Calculated properties

ωB97M-V/SMD//B3LYP-D4 gives the first transition state in the aqueous oxidation of the Si-Si bond of SiHF2-SiH3 (a cluster model of silicon) by H2O2 (3 further explicit waters, etchant at 1 mol/L, multistep oxidation; at this point: Si-O forms and H transfer) a bond order (Wiberg) of the Si–Si linkage to the departing fragment of 0.91, an intrinsic atomic orbital partial charge on the central silicon atom of 1.30 e, an IAO-derived partial atomic charge on the Si being displaced of 0.31 e and a forming-bond Si–O Wiberg index of 0.36.
ωB97M-V/SMD//B3LYP-D4 gives the first intermediate in the aqueous cleavage of the Si-Si bond of SiH2-SiH2 in the ring SiH2(SiH2)5 (a cluster model of amorphous silicon) by OH⁻ (3 further explicit waters, etchant at 1 mol/L, associative path; at this point: adduct) a bond order (Wiberg) of the Si–Si linkage to the departing fragment of 0.68, an intrinsic atomic orbital partial charge on the central silicon atom of 0.58 e, an IAO-derived partial atomic charge on the Si being displaced of -0.01 e and a Si-O WBO (newly formed bond) of 0.42.